Calculations on the (110) face of iridium oxide (IrO₂) in P4₂/mnm, tetragonal (6.3 Å film) with DFT (PBE) yield an E_surf of 1.6 J m-2. With MS2, we obtain for a two-dimensional crystal of VCrBr₅Cl a net magnetization of 0.6 Bohr magnetons per atom. With DFT (LDA), we obtain for a neutral V vacancy in rutile VO2 in P42/mnm (24-atom cell, O-rich) an energy of formation of -2.9 eV. Calculations on the (010) face of Fe₃Co intermetallic in Cmmm, orthorhombic (7.9 Å film) with DFT (PBEsol) yield an E_surf of 2.7 J m-2. With revPBE+D3(BJ), we obtain for a two-dimensional crystal of AlBP₂ a calculated band gap of 1.7 eV. Calculations on rutile MoO2 in P42/mnm with DFT (PBE) yield a net magnetization of 0.7 Bohr magnetons per atom. Calculations on Sb substituting for Zn in ZnCo2S4 in I41/amd (1 in 4) with B3LYP yield a maximum local spin moment of 0.237 μ_B. With PET-OMAD-S (machine-learned potential), we obtain for potassium silver arsenide (K₂AgAs) in Cmcm, orthorhombic a formation energy per atom of -0.4 eV atom⁻¹. Calculations on In₂PAs in Pmn2₁, orthorhombic with GFN1-xTB (tight binding) yield an atomic volume of 27 Å³/atom. Calculations on hafnium titanium zirconium oxide (HfTiZr₂O₈) in I-42m, tetragonal with DFT (r2SCAN) yield a calculated largest Eg near the Fermi energy of 3.909 eV and a calculated occupied-unoccupied gap of 3.909 eV. With DFT (PBE), we obtain for the (110) face of MnCuZn₂ intermetallic in P4/mmm, tetragonal (3.8 Å film) a N(E) within ~0.2 eV of EF of 0.675 states/eV per atom, a spin polarisation in the vicinity of the Fermi level of -49.79 % and a maximum local spin moment of 3.560 μ_B. Calculations on a two-dimensional crystal of yttrium chloride (YCl₃) in C2/m, monoclinic (1 layer) with MACE-MPA-0+D3(BJ) (machine-learned potential) yield a cleavage energy Ecl of 0.1 J m-2.